{"formula": "Mg3N2", "sg": "Ia-3", "xc": "r²SCAN", "minimum direct band gap in r2SCAN (starting point of the model) [eV]": 2.24, "experimental value": "band gap = 2.8 eV (anti-bixbyite)"}